According to DFT-HSE06, Hf3CB2 (space group No. 139) has a N(E) within ~0.2 eV of EF of 0.351 states/eV per atom.